| Compound | System | Functional | Remark | IIR per cell (in-plane, x + y) [km/mol] |
|---|---|---|---|---|
| amorphous SiO2 with 4.1 OH per nm² | band of the O-H stretch of hydrogen-bonded OH bonded to Si (the lower in wavenumber of 2 such; one mode per cell) at the reacting site before the step O-H* + O-Si(nPr)Cl2* → (O)2Si(nPr)Cl* + HCl (earlier: Si(nPr)Cl3 binds at O-H and loses Cl as HCl), 1.5 nm² cell | PBEsol | not checked against measurements; one small patch, and a learned potential made the glass; rough, from few k-points | 2100 |